Computed values

As1 P1 Pb1 Sn1 (#160)
functional: HSE06@PBE
calculated energy gap: 0.84 eV

Li1 Mg2 (#194), +2% uniaxial strain along [0001], other dimensions held
functional: PBEsol
ΔE vs. the undeformed cell: 1.884 meV per atom
uniaxial stress σ (positive in tension): 1.447 GPa